DFT results

When Mg2SnZnO4 in Pmm2 is calculated with r2SCAN+rVV10, the polycrystalline shear wave velocity is 3.310 km s⁻¹ and the Debye temperature derived from elastic moduli is 483.9 K.
We ran DFT (PBEsol) on ordered AgBTe0.5SSe0.5 in C2 and found that its polycrystalline shear wave velocity is 2.177 km s⁻¹ and its Debye temperature derived from elastic moduli is 278.5 K.
We ran rev-vdW-DF2 on ordered Ba0.25Sr0.5Ca0.25Te in P2/m and found that its polycrystalline shear wave velocity is 2.201 km s⁻¹ and its Debye temperature derived from elastic moduli is 217.2 K.
When Hf3Co6Al2In in Immm is calculated with MACE-MPA-0 (machine-learned potential), the polycrystalline shear wave velocity is 2.903 km s⁻¹ and the Debye temperature derived from elastic moduli is 399.5 K.
When ordered Na1.75Li0.25S in Pm is calculated with MACE-MPA-0+D3(BJ) (machine-learned potential), the polycrystalline shear wave velocity is 2.996 km s⁻¹ and the Debye temperature derived from elastic moduli is 369.2 K.
When Ba4Te3O in Pm-3m is calculated with DFT (PBEsol), the polycrystalline shear wave velocity is 1.969 km s⁻¹ and the Debye temperature derived from elastic moduli is 193.7 K.
When Fe6SbSi in P4/mmm is calculated with r2SCAN meta-GGA (remark: doubtful: it relaxed to a cell whose proportions differ from the given one's by over 8%), the polycrystalline shear wave velocity is 2.118 km s⁻¹ and the Debye temperature derived from elastic moduli is 305.5 K.
We ran DFT (PBEsol) on ordered Zn0.5Hg0.5Se0.25S0.75 in P1 and found that its polycrystalline shear wave velocity is 1.623 km s⁻¹ and its Debye temperature derived from elastic moduli is 191.8 K.
We ran N12 on BaSrN6Cl2 in Pm and found that its polycrystalline shear wave velocity is 2.366 km s⁻¹ and its Debye temperature derived from elastic moduli is 299.6 K.
When ordered Sr3Al2As2.5P1.5 in P1 is calculated with MACE-MPA-0 (machine-learned potential), the polycrystalline shear wave velocity is 2.659 km s⁻¹ and the Debye temperature derived from elastic moduli is 295.8 K.
When Hf4Nb4NiPd3 in I4mm is calculated with DFT (PBEsol), the polycrystalline shear wave velocity is 2.213 km s⁻¹ and the Debye temperature derived from elastic moduli is 285.9 K.
When SnCSi3 in Cm is calculated with PET-OMAD-S (machine-learned potential), the polycrystalline shear wave velocity is 3.762 km s⁻¹ and the Debye temperature derived from elastic moduli is 477.5 K.
When ScHf3Ti2 in Amm2 is calculated with PET-OMAD-S (machine-learned potential), the polycrystalline shear wave velocity is 2.105 km s⁻¹ and the Debye temperature derived from elastic moduli is 256.9 K.
When TaTi2Mo9 in Immm is calculated with PET-OMat-S (machine-learned potential), the polycrystalline shear wave velocity is 2.695 km s⁻¹ and the Debye temperature derived from elastic moduli is 358.8 K.
We ran DFT (PBEsol) on AlHF2 in C2/c and found that its polycrystalline shear wave velocity is 4.407 km s⁻¹ and its Debye temperature derived from elastic moduli is 650.7 K.
When ordered Mg0.75Cd0.25Se in P-43m is calculated with r2SCAN meta-GGA, the polycrystalline shear wave velocity is 2.105 km s⁻¹ and the Debye temperature derived from elastic moduli is 235.3 K.